DFT results

r²SCAN+SOC predicts that Ca1 Cu1 Ru1 Sr1 Zn6 (space group Cm, monoclinic) (remark: doubtful: it includes the strain energy of another functional's geometry) has a formation energy referenced to the C2/m phases of Sr2RuCuZn6 and Ca2RuCuZn6 of 1.789 meV atom⁻¹.